Zr4Zn2S in C2/m, monoclinic was studied in r²SCAN, where its number of electrons in occupied 4d states per Zr atom equals 3.3, its centre of gravity of the occupied Zr 4d states with respect to the Fermi energy equals -1.72 eV, its number of electrons in occupied 3d states per Zn atom equals 9.9, its centre of gravity of the occupied Zn 3d states with respect to the Fermi energy equals -7.10 eV, its number of electrons in occupied 3p states per S atom equals 4.3 and its centre of gravity of the occupied S 3p states with respect to the Fermi energy equals -5.88 eV. Within r²SCAN, Sc5PtZn4 in P4/mmm, tetragonal is found to have a product of resistivity and electron mean free path along the least favourable axis of 16.7 ×10⁻¹⁶ Ω m². Within r²SCAN, Mn3Sn in Pmmn, orthorhombic is found to have a magnetization of 0.56 T and a spin polarization at EF of -62 %. Within r²SCAN+U, 2H-silver ferrite in P6_3/mmc, hexagonal is found to have a number of electrons in occupied 4d states per Ag atom of 9.7, a centroid of the occupied Ag 4d PDOS (E_VBM = 0) of -3.20 eV, a number of electrons in occupied 3d states per Fe atom of 5.6, a centroid of the occupied Fe 3d PDOS (E_VBM = 0) of -6.20 eV, a number of electrons in occupied 2p states per O atom of 5.2 and a centroid of the occupied O 2p PDOS (E_VBM = 0) of -3.46 eV. NbV3W in C2/m, monoclinic was studied in r²SCAN, where its number of electrons in occupied 4d states per Nb atom equals 4.4, its centre of gravity of the occupied Nb 4d states with respect to the Fermi energy equals -1.93 eV, its number of electrons in occupied 3d states per V atom equals 3.9, its centre of gravity of the occupied V 3d states with respect to the Fermi energy equals -1.44 eV, its number of electrons in occupied 5d states per W atom equals 5.1 and its centre of gravity of the occupied W 5d states with respect to the Fermi energy equals -2.19 eV. Within r²SCAN, Cu3GaGe in Pmmn is found to have a L* of 89, a CIELAB a* (+ red, − green) of -2, a b* value of 5 and a chroma C* of 5. Within HSE06, CsScH2As2O8 in P2_1/c, monoclinic is found to have a theoretical smallest direct band-gap energy Eg,dir of 6.01 eV and a theoretical energy gap including spin-orbit interaction of 6.01 eV. Ba2Au4AlSn3 in P-4m2, tetragonal was studied in r²SCAN, where its plasma frequency ωp equals 4.77 eV, its vF,rms equals 7.37 ×10⁵ m/s, its figure of merit ρ0λ equals 16.2 ×10⁻¹⁶ Ω m², its lowest free-carrier plasma energy equals 3.83 eV, its plasma frequency along the direction where it is highest equals 5.18 eV and its resistivity–mean free path product along the best axis equals 13.7 ×10⁻¹⁶ Ω m². Within r²SCAN, TmTl3 in Pm-3m, cubic is found to have an unscreened free-electron (Drude) plasma energy of 6.79 eV, a first (lowest) plasmon energy of 10.82 eV, a LSPR quality factor −ε′/ε″ (λ = 633 nm) of 1.3, a total solar absorptance of an opaque surface of 22 %, a visible light transmission (VLT) through a 10 nm film of 25 % and a ⟨ε2^inter⟩ (800–2500 nm) of 50. Zr2MoAu in P4/mmm, tetragonal was studied in r²SCAN, where its elastic constant C11 equals 236 GPa, its elastic constant C12 equals 118 GPa, its elastic constant C13 equals 110 GPa, its elastic constant C33 equals 192 GPa, its elastic constant C44 equals 35.7 GPa and its elastic constant C66 equals 30.3 GPa. AgCrF6 in P-1 was studied in r²SCAN+U, where its elastic constant C44 equals 20.3 GPa, its elastic constant C55 equals 36.1 GPa, its elastic constant C66 equals 18.4 GPa, its elastic constant C14 equals -12.3 GPa, its elastic constant C15 equals 12.9 GPa and its elastic constant C16 equals 0.0 GPa. Within r²SCAN, La2C2O in C2/c, monoclinic is found to have a density of electronic states at εF of 0.30 per eV per atom.